{"formula": "tetragonal (P42/nmc) phase of Hf0.5Zr0.5O2 doped with Ca on 3.12% of cation sites, with 1.56% of the O sites vacant for charge compensation", "case": "+1% biaxial strain relative to the polar phase's (111) plane, lowest-energy orientation for this phase, one Zr16Hf15CaO63 SQS cell", "xc": "r2SCAN+rVV10", "remark": "not checked against measurements", "shortest edge of the pseudocubic cell [Å]": 5.084, "middle edge of the pseudocubic cell [Å]": 5.084, "longest edge of the pseudocubic cell [Å]": 5.205}
{"formula": "polar o-Hf0.5Zr0.5O2 with 6.25% of the cations replaced by Ge", "case": "0% biaxial strain relative to the polar phase's (111) plane, lowest-energy orientation for this phase, one Hf15Zr15Ge2O64 SQS cell", "xc": "LDA", "remark": "not checked against measurements", "shortest edge of the pseudocubic cell [Å]": 4.968, "middle edge of the pseudocubic cell [Å]": 4.996, "longest edge of the pseudocubic cell [Å]": 5.221}
{"formula": "non-polar orthorhombic (Pbcn) HfO2 with Zr on 25% of the cation sites, with the dopants filling adjacent cation planes in turn, normal to the polar phase's b axis", "case": "relaxed lattice, Hf24Zr8O64 simulation cell", "xc": "r2SCAN+rVV10", "shortest edge of the pseudocubic cell [Å]": 4.924, "middle edge of the pseudocubic cell [Å]": 5.206, "longest edge of the pseudocubic cell [Å]": 5.708}
{"formula": "Hf0.5Zr0.5O2 in the antipolar Pbca structure with a cation-site Si doping level of 6.25%", "case": "+2% biaxial strain relative to the polar phase's (001) plane, lowest-energy orientation for this phase, one Hf15Zr15Si2O64 SQS cell", "xc": "r2SCAN", "remark": "not checked against measurements", "shortest edge of the pseudocubic cell [Å]": 4.930, "middle edge of the pseudocubic cell [Å]": 5.135, "longest edge of the pseudocubic cell [Å]": 5.426}
{"formula": "HfO2 in the monoclinic P21/c phase with cation-site fractions of 3.12% La and 3.12% Al and a compensating O-site vacancy fraction of 1.56%", "case": "fully relaxed, single Hf30LaAlO63 SQS", "xc": "HSE06", "remark": "not checked against measurements", "shortest edge of the pseudocubic cell [Å]": 5.130, "middle edge of the pseudocubic cell [Å]": 5.167, "longest edge of the pseudocubic cell [Å]": 5.313}
{"formula": "tetragonal Hf0.5Zr0.5O2 in P42/nmc with Y at 6.25% and Ce at 3.12% of the cation sites and O vacancies at 1.56% of the O sites for charge neutrality", "case": "fully relaxed, single Zr15Hf14Y2CeO63 SQS", "xc": "r2SCAN", "shortest edge of the pseudocubic cell [Å]": 5.108, "middle edge of the pseudocubic cell [Å]": 5.122, "longest edge of the pseudocubic cell [Å]": 5.196}
{"formula": "antipolar orthorhombic (Pbca) Hf0.5Zr0.5O2 with Sr on 3.12% of the cation sites and compensating vacancies on 1.56% of the O sites", "case": "stress-free, one quasi-random Zr16Hf15SrO63 cell", "xc": "LDA", "remark": "not checked against measurements", "shortest edge of the pseudocubic cell [Å]": 4.973, "middle edge of the pseudocubic cell [Å]": 5.043, "longest edge of the pseudocubic cell [Å]": 5.206}
{"formula": "orthorhombic antipolar Hf0.5Zr0.5O2 (space group No. 61, Pbca) containing scandium on 18.8% of its cation sites and charge-balancing oxygen vacancies on 4.69% of its O sites", "case": "fully relaxed, single Hf13Zr13Sc6O61 SQS", "xc": "LDA", "remark": "not checked against measurements", "shortest edge of the pseudocubic cell [Å]": 5.002, "middle edge of the pseudocubic cell [Å]": 5.033, "longest edge of the pseudocubic cell [Å]": 5.104}
{"formula": "Hf0.5Zr0.5O2:Te (12.5 cat%) in the monoclinic P21/c phase", "case": "fully relaxed, single Hf14Zr14Te4O64 SQS", "xc": "r2SCAN", "remark": "not checked against measurements", "shortest edge of the pseudocubic cell [Å]": 5.179, "middle edge of the pseudocubic cell [Å]": 5.204, "longest edge of the pseudocubic cell [Å]": 5.382}
{"formula": "tetragonal (P42/nmc) phase of ZrO2 doped with Be on 3.12% of cation sites, with 1.56% of the O sites vacant for charge compensation", "case": "+2% biaxial strain relative to the polar phase's (111) plane, lowest-energy orientation for this phase, one Zr31BeO63 SQS cell", "xc": "r2SCAN+rVV10", "remark": "not checked against measurements; the tetragonal cell is distorted, and is tetragonal only on average", "shortest edge of the pseudocubic cell [Å]": 5.110, "middle edge of the pseudocubic cell [Å]": 5.112, "longest edge of the pseudocubic cell [Å]": 5.234}
{"formula": "orthorhombic antipolar Hf0.5Zr0.5O2 (space group No. 61, Pbca) containing scandium on 6.25% of its cation sites and charge-balancing oxygen vacancies on 1.56% of its O sites", "case": "-2% biaxial strain relative to the polar phase's (001) plane, lowest-energy orientation for this phase, one Hf15Zr15Sc2O63 SQS cell", "xc": "r2SCAN", "remark": "not checked against measurements", "shortest edge of the pseudocubic cell [Å]": 4.950, "middle edge of the pseudocubic cell [Å]": 5.152, "longest edge of the pseudocubic cell [Å]": 5.254}
{"formula": "antipolar orthorhombic (Pbca) ZrO2 with Si on 6.25% of cation sites and uncompensated O vacancies on 1.56% of O sites", "case": "fully relaxed, single Zr30Si2O63 SQS", "xc": "LDA", "remark": "not checked against measurements", "shortest edge of the pseudocubic cell [Å]": 4.977, "middle edge of the pseudocubic cell [Å]": 5.035, "longest edge of the pseudocubic cell [Å]": 5.186}
{"formula": "P21/c monoclinic phase of Hf0.5Zr0.5O2 with Mg dopants at 6.25% of cation sites and charge-neutralizing O vacancies at 3.12% of sites", "case": "+2% biaxial strain relative to the polar phase's (111) plane, lowest-energy orientation for this phase, one Hf15Zr15Mg2O62 SQS cell", "xc": "r2SCAN", "remark": "not checked against measurements", "shortest edge of the pseudocubic cell [Å]": 4.978, "middle edge of the pseudocubic cell [Å]": 5.150, "longest edge of the pseudocubic cell [Å]": 5.299}
{"formula": "antipolar orthorhombic (Pbca) Hf0.5Zr0.5O2 with Sc on 3.12% of the cation sites and Ta on 3.12% of the cation sites", "case": "stress-free, one quasi-random Hf15Zr15ScTaO64 cell", "xc": "r2SCAN+rVV10", "remark": "not checked against measurements", "shortest edge of the pseudocubic cell [Å]": 5.005, "middle edge of the pseudocubic cell [Å]": 5.061, "longest edge of the pseudocubic cell [Å]": 5.233}
{"formula": "tetragonal (P42/nmc) phase of ZrO2 doped with Gd on 6.25% of cation sites, with 1.56% of the O sites vacant for charge compensation", "case": "-1% biaxial strain relative to the polar phase's (111) plane, lowest-energy orientation for this phase, one Zr30Gd2O63 SQS cell", "xc": "PBEsol", "remark": "not checked against measurements", "shortest edge of the pseudocubic cell [Å]": 5.074, "middle edge of the pseudocubic cell [Å]": 5.087, "longest edge of the pseudocubic cell [Å]": 5.170}
{"formula": "tetragonal (P42/nmc) Hf0.5Zr0.5O2 with Al on 3.12% of the cation sites and F on 1.56% of the anion sites", "case": "stress-free, one quasi-random Zr16Hf15AlO63F cell", "xc": "PBEsol", "remark": "not checked against measurements", "shortest edge of the pseudocubic cell [Å]": 5.053, "middle edge of the pseudocubic cell [Å]": 5.054, "longest edge of the pseudocubic cell [Å]": 5.175}
{"formula": "monoclinic (P21/c) Hf0.5Zr0.5O2", "case": "clamped to the polar phase's (101) plane at -1% biaxial strain, in its own lowest orientation, one quasi-random Hf16Zr16O64 cell", "xc": "PBEsol", "remark": "not checked against measurements; the monoclinic phase is strongly distorted", "shortest edge of the pseudocubic cell [Å]": 4.984, "middle edge of the pseudocubic cell [Å]": 5.172, "longest edge of the pseudocubic cell [Å]": 5.481}
{"formula": "polar orthorhombic (Pca21) ZrO2 with Sc on 6.25% of the cation sites and compensating vacancies on 1.56% of the O sites", "case": "clamped to the polar phase's (001) plane at +2% biaxial strain, in its own lowest orientation, one quasi-random Zr30Sc2O63 cell", "xc": "PBEsol", "remark": "not checked against measurements", "shortest edge of the pseudocubic cell [Å]": 4.989, "middle edge of the pseudocubic cell [Å]": 5.151, "longest edge of the pseudocubic cell [Å]": 5.351}
{"formula": "tetragonal (P42/nmc) HfO2 co-doped with 6.25 at.% Al and 6.25 at.% Ta (cation basis)", "case": "-2% biaxial strain relative to the polar phase's (001) plane, lowest-energy orientation for this phase, one Hf28Al2Ta2O64 SQS cell", "xc": "PBEsol", "remark": "not checked against measurements; the tetragonal cell is distorted, and is tetragonal only on average", "shortest edge of the pseudocubic cell [Å]": 4.881, "middle edge of the pseudocubic cell [Å]": 5.125, "longest edge of the pseudocubic cell [Å]": 5.253}
{"formula": "P21/c monoclinic phase of ZrO2 with Ba dopants at 3.12% of cation sites and charge-neutralizing O vacancies at 1.56% of sites", "case": "-2% biaxial strain relative to the polar phase's (001) plane, lowest-energy orientation for this phase, one Zr31BaO63 SQS cell", "xc": "r2SCAN", "remark": "not checked against measurements", "shortest edge of the pseudocubic cell [Å]": 4.973, "middle edge of the pseudocubic cell [Å]": 5.202, "longest edge of the pseudocubic cell [Å]": 5.400}
{"formula": "tetragonal (P42/nmc) phase of Hf0.5Zr0.5O2 doped with Sb on 18.8% of cation sites, with 4.69% of the O sites vacant for charge compensation", "case": "fully relaxed, single Hf13Zr13Sb6O61 SQS", "xc": "r2SCAN+rVV10", "remark": "not checked against measurements; the tetragonal cell is distorted, and is tetragonal only on average", "shortest edge of the pseudocubic cell [Å]": 5.130, "middle edge of the pseudocubic cell [Å]": 5.163, "longest edge of the pseudocubic cell [Å]": 5.176}
{"formula": "antipolar orthorhombic (Pbca) ZrO2 co-doped with 3.12 cat.% Y and 3.12 cat.% Ta", "case": "fully relaxed, single Zr30YTaO64 SQS", "xc": "r2SCAN", "remark": "not checked against measurements", "shortest edge of the pseudocubic cell [Å]": 5.049, "middle edge of the pseudocubic cell [Å]": 5.102, "longest edge of the pseudocubic cell [Å]": 5.271}
{"formula": "HfO2 in the antipolar Pbca structure with a cation-site Sn doping level of 12.5%", "case": "fully relaxed, single Hf28Sn4O64 SQS", "xc": "PBEsol", "remark": "not checked against measurements", "shortest edge of the pseudocubic cell [Å]": 4.994, "middle edge of the pseudocubic cell [Å]": 5.049, "longest edge of the pseudocubic cell [Å]": 5.216}
{"formula": "tetragonal (P42/nmc) HfO2 with Si on 6.25% of the cation sites", "case": "clamped to the polar phase's (111) plane at -3% biaxial strain, in its own lowest orientation, one quasi-random Hf30Si2O64 cell", "xc": "r2SCAN+rVV10", "remark": "not checked against measurements; the tetragonal cell is distorted, and is tetragonal only on average", "shortest edge of the pseudocubic cell [Å]": 5.025, "middle edge of the pseudocubic cell [Å]": 5.080, "longest edge of the pseudocubic cell [Å]": 5.212}
{"formula": "Ga/Ta co-doped orthorhombic Pbcn Hf0.5Zr0.5O2 with 3.12% Ga and 3.12% Ta on the cation sites", "case": "fully relaxed, single Hf15Zr15GaTaO64 SQS", "xc": "PBEsol", "remark": "not checked against measurements", "shortest edge of the pseudocubic cell [Å]": 4.930, "middle edge of the pseudocubic cell [Å]": 5.182, "longest edge of the pseudocubic cell [Å]": 5.679}
{"formula": "polar Pca2₁ phase of HfO2 with 3.12 cat.% Sr and compensating vacancies on 1.56% of O sites", "case": "-2% biaxial strain relative to the polar phase's (111) plane, lowest-energy orientation for this phase, one Hf31SrO63 SQS cell", "xc": "r2SCAN+rVV10", "remark": "not checked against measurements", "shortest edge of the pseudocubic cell [Å]": 4.986, "middle edge of the pseudocubic cell [Å]": 5.031, "longest edge of the pseudocubic cell [Å]": 5.198}
{"formula": "tetragonal (P42/nmc) ZrO2 doped with 6.25 at.% Ce (cation basis)", "case": "-2% biaxial strain relative to the polar phase's (001) plane, lowest-energy orientation for this phase, one Zr30Ce2O64 SQS cell", "xc": "r2SCAN", "remark": "not checked against measurements", "shortest edge of the pseudocubic cell [Å]": 4.997, "middle edge of the pseudocubic cell [Å]": 5.157, "longest edge of the pseudocubic cell [Å]": 5.199}
{"formula": "antipolar orthorhombic (Pbca) HfO2 with Gd on 3.12% of the cation sites and F on 1.56% of the anion sites", "case": "stress-free, one quasi-random Hf31GdO63F cell", "xc": "PBEsol", "remark": "not checked against measurements", "shortest edge of the pseudocubic cell [Å]": 5.004, "middle edge of the pseudocubic cell [Å]": 5.061, "longest edge of the pseudocubic cell [Å]": 5.228}
{"formula": "antipolar orthorhombic (Pbca) HfO2 co-doped with 3.12 cat.% Gd and 3.12 cat.% Nb", "case": "fully relaxed, single Hf30GdNbO64 SQS", "xc": "r2SCAN+rVV10", "remark": "not checked against measurements", "shortest edge of the pseudocubic cell [Å]": 5.000, "middle edge of the pseudocubic cell [Å]": 5.056, "longest edge of the pseudocubic cell [Å]": 5.226}
{"formula": "P21/c monoclinic phase of HfO2 with Fe dopants at 18.8% of cation sites and charge-neutralizing O vacancies at 4.69% of sites", "case": "fully relaxed, single Hf26Fe6O61 SQS", "xc": "r2SCAN+rVV10", "remark": "not checked against measurements", "shortest edge of the pseudocubic cell [Å]": 5.092, "middle edge of the pseudocubic cell [Å]": 5.112, "longest edge of the pseudocubic cell [Å]": 5.259}
{"formula": "monoclinic (P21/c) HfO2 with Al on 6.25% of the cation sites and compensating vacancies on 1.56% of the O sites, with the dopants filling adjacent cation planes in turn, normal to the polar phase's b axis", "case": "stress-free, Hf30Al2O63 cell", "xc": "LDA", "remark": "not checked against measurements", "shortest edge of the pseudocubic cell [Å]": 5.035, "middle edge of the pseudocubic cell [Å]": 5.108, "longest edge of the pseudocubic cell [Å]": 5.220}
{"formula": "polar orthorhombic (Pca21) HfO2 with Sc on 6.25% of the cation sites and compensating vacancies on 1.56% of the O sites", "case": "clamped to the polar phase's (001) plane at -3% biaxial strain, in its own lowest orientation, one quasi-random Hf30Sc2O63 cell", "xc": "r2SCAN", "remark": "not checked against measurements", "shortest edge of the pseudocubic cell [Å]": 4.879, "middle edge of the pseudocubic cell [Å]": 5.083, "longest edge of the pseudocubic cell [Å]": 5.299}